DFT results

- BaZnGaF7 [P21/c], (10-2) surface: DFT (r2SCAN) surface energy 0.41 J/m2
- CaFeSi4O10 [P4/ncc]: r2SCAN+U bulk modulus 105 GPa